Simulation summary

Formula & Symmetry & Theory & Result & experimental value \\
\hline
GdMg$_{2}$Cu$_{9}$ & P6$_{3}$/mmc & r2SCAN & compression modulus 112 GPa & - \\
C4H8N2O3 & P21 & r²SCAN+rVV10 & slope of E$_{g}$ versus pressure 4.5 meV/GPa; theoretical change in band gap per unit volumetric strain -0.10 eV; theoretical direct-gap volume deformation potential a$_{V}$ 0.04 eV; bulk modulus B 23.1 GPa & - \\
Ba$_{2}$CaAlSi$_{2}$ & Ibam & r2SCAN & density 3.68 g/cc & - \\
C4H8AgNO3S2 & P21/c & r²SCAN+rVV10 shifted to the HSE06 gap & refractive index n along [010] at λ = 589 nm 1.77; n at 589 nm along the indicatrix axis 11° from the crystallographic c axis 1.84; RI at 589 nm (vibration direction 12° from a) 1.90 & - \\
VNi$_{3}$Zn$_{2}$ & P4/mmm & r2SCAN & interband ε$_{2}$ at 0.5 eV 62; interband ε$_{2}$ at 0.75 eV 47; interband ε$_{2}$ at 1 eV 46; interband ε$_{2}$ at 1.25 eV 37; interband ε$_{2}$ at 1.5 eV 29; interband ε$_{2}$ at 2 eV 23 & - \\
NiP4 & C2/c & r2SCAN & atomic volume 15.4 Å^3/atom & - \\
DyNi(SO4)(OH)3 & Pnma & r²SCAN+U & modulus of elasticity in shear 42.4 GPa; modulus of elasticity 109 GPa; negative ratio of transverse to axial strain 0.28; density 4.73 g/cc; bulk modulus B 82.4 GPa; universal anisotropy index A^U 0.12 & - \\
WZ indium phosphide & - & r²SCAN+rVV10 shifted to the HSE06 gap & RI at 589 nm (polarization ⊥ c) 3.30; index of refraction along c at a wavelength of 589 nm 3.37 & InP (F-43m): refractive index 3.17 (at 1500 nm), refractive index 3.29 (at 1000 nm) \\
CaLaB$_{5}$O$_{10}$ & P2$_{1}$/c & r2SCAN & magnitude of e²qQ/h at the La site 57.6 MHz; highest NQR transition frequency for La 11.1 MHz & - \\
SrNi$_{2}$Sn$_{2}$O$_{7}$ & I4/mmm & r²SCAN+U & slope of E$_{g}$ versus pressure 58.0 meV/GPa; theoretical change in band gap per unit volumetric strain -9.69 eV; theoretical direct-gap volume deformation potential a$_{V}$ -9.69 eV; normalized volume derivative of the magnetic moment, (V/M)(dM/dV) 0.08; bulk modulus B 167 GPa & - \\
NaLiBe$_{2}$F$_{6}$ & C2/c & r²SCAN+SOC & VB spin splitting 0.00 meV; linear spin-splitting coefficient for holes 0.00 eV Å; conduction-band spin splitting Δ$_{c}$ 0.00 meV; k-linear conduction-band spin-splitting coefficient 0.00 eV Å & - \\
C$_{14}$H$_{14}$IN$_{3}$ & P$\bar{1}$ & HSE06 & theoretical minimum direct band gap 2.47 eV; theoretical band gap with SOC 2.19 eV; theoretical SOC-corrected minimum direct gap 2.22 eV & - \\
Mg$_{2}$VO$_{2}$(BO$_{3}$) & Pbam & r²SCAN+U & formation energy -2.88 eV atom⁻¹ & - \\
Zr$_{4}$GaC$_{2}$S & P$\bar{6}$m2 & r2SCAN & ⟨ε$_{2}$^inter⟩ (800–2500 nm) 31 & - \\
CsMnFe2Br8 & Cm & r²SCAN+U+rVV10 shifted to the HSE06 gap & long-wavelength index of refraction 1.93; high-frequency dielectric constant 3.72; refractive index n (λ = 589 nm) 2.08; zero-frequency electronic birefringence Δn(0) 0.028; birefringence value (Δn) at λ = 589 nm 0.143; threshold energy for direct absorption of 1 per micrometer 1.74 eV & - \\
Yb$_{2}$Co$_{12}$P$_{7}$ & P$\bar{6}$ & r2SCAN & N(E$_{F}$) including spin-orbit coupling 0.76 per eV per atom & - \\
PdGeTeS$_{2}$ & C2/m & r²SCAN+rVV10 shifted to the HSE06 gap & theoretical absorption threshold measured from the band-gap energy 0.29 eV; threshold energy for direct absorption of 10 per micrometer 2.31 eV; direct-transition absorption coefficient α(589 nm) 2.6 per μm; ideal solar cell efficiency η (thickness L = 0.5 μm, direct absorption) 20.7 % & - \\
Sr$_{2}$TaVO$_{6}$ & P2$_{1}$/c & HSE06 & max. abs. magnetic moment per V atom (within atomic spheres) 1.50 Bohr magnetons & - \\
KAg$_{2}$NpCl$_{8}$ & P$\bar{1}$ & r²SCAN+U & principal EFG component V$_{zz}$ at the K site 1.20 ×10²¹ V/m²; quadrupole asymmetry parameter for potassium 0.03; magnitude of e²qQ/h at the K site 1.76 MHz; highest NQR transition frequency for K 0.879 MHz; principal EFG component V$_{zz}$ at the Ag site 2.37 ×10²¹ V/m²; quadrupole asymmetry parameter for silver 0.58 & - \\
Mg5Pt & P-62m & r2SCAN & ρλ along the worst axis 11.5 ×10⁻¹⁶ Ω m² & - \\
CoIrPd & Pmmn & r2SCAN & net spin moment 0.71 Bohr magnetons per atom & - \\
LaPdAuSn & P$\bar{3}$m1 & r2SCAN & atomic volume 23.2 Å^3/atom & - \\
CaLaGa$_{3}$O$_{7}$ & P2$_{1}$ & r2SCAN & Ga 4p orbital occupancy per atom 0.8; DOS-weighted average of E − E$_{VBM}$ over occupied Ga 4p states -2.88 eV; O 2p orbital occupancy per atom 5.0; DOS-weighted average of E − E$_{VBM}$ over occupied O 2p states -1.71 eV & - \\
TaVP & P$\bar{6}$2m & r2SCAN & R(450 nm) 56 %; R(550 nm) 59 %; R(633 nm) 62 %; R(650 nm) 62 % & - \\
Pd5CuSn2 & Pbam & r2SCAN & elastic stiffness C11 239 GPa; elastic stiffness C12 108 GPa; elastic stiffness C13 135 GPa; elastic stiffness C22 236 GPa; elastic stiffness C23 140 GPa; elastic stiffness C33 197 GPa & - \\
C$_{17}$H$_{11}$CoN$_{3}$O$_{4}$ & Pc & r²SCAN+rVV10 shifted to the HSE06 gap & long-wavelength index of refraction 1.80; high-frequency dielectric constant 3.23; refractive index n (λ = 589 nm) 1.85; zero-frequency electronic birefringence Δn(0) 0.214; birefringence value (Δn) at λ = 589 nm 0.244; Abbe number (ν$_{d}$) 20 & - \\
K$_{2}$NaScBi$_{2}$ & Ibam & r²SCAN+rVV10 & energy separation between the two highest valence bands 0.63 eV & - \\
Ti$_{2}$N$_{2}$BrCl & Pmm2 & r²SCAN+rVV10 & mean Bader basin volume V$_{Bader}$ of Ti 7.8 Å3; mean Bader basin volume V$_{Bader}$ of N 13.4 Å3; mean Bader basin volume V$_{Bader}$ of Br 32.9 Å3; mean Bader basin volume V$_{Bader}$ of Cl 29.1 Å3 & - \\
V3Cr2Fe & P4/mmm & r2SCAN & site-averaged Cr spin moment (incl. induced contributions) 1.76 Bohr magnetons; site-averaged Fe spin moment (incl. induced contributions) 1.95 Bohr magnetons & - \\
Rb$_{2}$BaP$_{2}$O$_{6}$ & C2/m & r2SCAN & Rb 4p orbital occupancy per atom 6.0; DOS-weighted average of E − E$_{VBM}$ over occupied Rb 4p states -9.47 eV; Ba 5p orbital occupancy per atom 5.9; DOS-weighted average of E − E$_{VBM}$ over occupied Ba 5p states -10.84 eV; P 3p orbital occupancy per atom 1.5; DOS-weighted average of E − E$_{VBM}$ over occupied P 3p states -5.00 eV & - \\
CrSbS & P2$_{1}$3 & r2SCAN & Curie transition temperature 230 K; T$_{ord}$ (mean field) 296 K; Weiss temperature 296 K; magnon band width 67 meV; magnon stiffness constant D 148 meV Å²; exchange constant A 3.0 pJ/m & - \\
Sr$_{11}$Mg$_{2}$Si$_{10}$ & C2/m & r2SCAN & mean Bader charge on strontium atoms 1.28 e; mean Bader charge on magnesium atoms 1.44 e; mean Bader charge on silicon atoms -1.66 e & - \\